First-principles data

Task: estimate the r2SCAN molecular dynamics result for one impact of a neutral 15 eV Ar atom on pristine (-111) facet of m-HfO<sub>2</sub> (incident along the normal, aimed at a point 0.1 Å from the highest atom, which is O, on a line that passes 0.10 Å from O at the top and 1.82 Å from Hf 0.9 Å below the top, slab at 0 K) (remark: not checked against measurements; one trajectory, not a mean).
Answer: number of the slab's bonds left broken (between the atoms that remain, after relaxing) 2 and number of new bonds in the slab (between the atoms that remain, after relaxing) 4

Q: What does r2SCAN give for a Zn atom (bonded to 4 O at 1.92 to 2.02 Å) (the lower in coupling of 2 such) in a-InGaZnO<sub>4</sub> model prepared by cooling at 270 K/ps (quenched, defect-free, sample ID 1) (remark: such values missed their lab check; a learned potential made the glass)?
A: The ⁶⁷Zn quadrupolar coupling constant C_Q is -20.7 MHz and the EFG asymmetry parameter η is 0.69.

Task: estimate the r2SCAN+rVV10 result for a free-standing (110) film of 8 cation layers cut from polar orthorhombic (Pca21) ZrO2 (polar axis c, with 3 HCl taken up on each face per 37 Å² cell) (remark: not checked against measurements).
Answer: mean interplanar spacing of cation planes 1 and 2 over both film surfaces, indexed from each surface inwards 1.714 angstrom, mean interplanar spacing of cation planes 2 and 3 over both film surfaces, indexed from each surface inwards 1.986 angstrom, mean interplanar spacing of cation planes 3 and 4 over both film surfaces, indexed from each surface inwards 1.660 angstrom and mean interplanar spacing of cation planes 4 and 5 over both film surfaces, indexed from each surface inwards 2.018 angstrom

Q: What does LDA on r2SCAN+rVV10 geometries give for a shorted capacitor of tetragonal (P4mm) KNbO3 (001) between IrO2-ended SrIrO3(001) electrodes (17 cation planes thick, ending in KO, cubic perovskite SrIrO3 strained to fit the film, abrupt single-domain model) (remark: the same calculation in r2SCAN+rVV10 missed its lab check; sensitive to spin; a band edge may be pinned at the Fermi level; includes any change in the interface's bonding)?
A: The ferroelectric modulation of the electron barrier height (polarisation away from minus towards the electrode) is 0.83 eV.

Q: What does r2SCAN+rVV10 with HSE06 band edges give for Co on In's site in In3AlAs4 (P-43m) (an ordered alloy, in the growth that favours it most, with chemical potentials relative to the elements of -0.22 eV for Co and -0.36 eV for In) (remark: not converged with the cell's size; not checked against measurements)?
A: The E<sub>form</sub> at the VBM (q = 0) is 1.85 eV.

Q: What does transition-state theory on r2SCAN+rVV10 give for the reaction acetone → C3H5O* + H* (by C-H scission) on clean Ru(0001) (in-plane cell area 1.01 nm², pressure of the gas 10 Pa) (remark: this method missed its lab check on sticking probabilities; assumes that the H is carried off)?
A: The log10 of net reaction events per site per second at 150 °C, disregarding competing reactions is 4.5, the log10 of net reaction events per site per second at 250 °C, disregarding competing reactions is 4.5, the log10 of net reaction events per site per second at 350 °C, disregarding competing reactions is 4.4 and the log10 of net reaction events per site per second at 450 °C, disregarding competing reactions is 4.4.

Q: What does r2SCAN+rVV10 give for vacancy-compensated Sc-doped Pca2₁ Hf<sub>0.5</sub>Zr<sub>0.5</sub>O<sub>2</sub>, Sc on 6.25% of cation sites and vacancies on 1.56% of O sites ((111) film, ε<sub>xx</sub> = ε<sub>yy</sub> = -3%, single SQS cell (Hf<sub>15</sub>Zr<sub>15</sub>Sc<sub>2</sub>O<sub>63</sub>)) (remark: not checked against measurements)?
A: The a-axis lattice parameter is 5.169 angstrom, the b is 4.986 angstrom and the unit-cell edge c is 5.037 angstrom.

Task: estimate the r2SCAN on r2SCAN+rVV10 geometries result for one N2 molecule in bond-switching model of amorphous SiO<sub>2</sub> at normal density (lowest-energy solute site in one amorphous cell, centred 3.24 Å from the nearest atom of the solute-free host, minimum solute–host separation r(N–O) = 3.15 Å) (remark: not checked against measurements; the glass is a bond-switching model).
Answer: energy of solution from the gas phase (negative if energetically favourable) -0.08 eV